| crystal | symmetry | theory | result |
|---|---|---|---|
| BaSrSnS3 | P3m1 | r2SCAN+rVV10 | calculated band gap 1.89 eV |
| BeB2O4 | R-3 | r2SCAN | density 3.16 g/cm³; energy above competing phases -25 meV/atom; cohesive energy 6.64 eV/atom |